Within LDA, PtPd (space group P-6m2) is found to have a computed E<sub>gap</sub> of 0.00 eV.
BeZn<sub>3</sub>Te<sub>4</sub> (space group P-43m) ((111) biaxial strain, ε = +0.75%) was studied in HSE06, where its computed E<sub>gap</sub> equals 2.61 eV.
Within HSEsol, Al<sub>4</sub>AsS<sub>3</sub> (space group I4/mmm) (+2.4% uniaxial strain parallel to [001]) is found to have a computed E<sub>gap</sub> of 0.00 eV.
Within HSE06, LaCuSnS3 (space group P21/m) is found to have a computed E<sub>gap</sub> of 1.95 eV.
TaV<sub>5</sub> (space group P-3m1) was studied in HSE06, where its computed E<sub>gap</sub> equals 0.00 eV.
Within PBEsol, LaSc<sub>3</sub>S<sub>4</sub> (space group Pm-3m) ((001) biaxial strain, ε = +1.5%) is found to have a computed E<sub>gap</sub> of 0.00 eV.
indium monoantimonide-IV (space group Cmcm) was studied in HSE06, where its computed E<sub>gap</sub> equals 0.00 eV. In the lab, InSb (cubic, F-43m) shows a band gap of 0.18 eV (300 K).
Within GLLB-SC, silver gallium ditelluride (space group I-42d) is found to have a computed E<sub>gap</sub> of 0.80 eV. As measured, it has a band gap of 1.31 eV (chalcopyrite, 300 K, direct).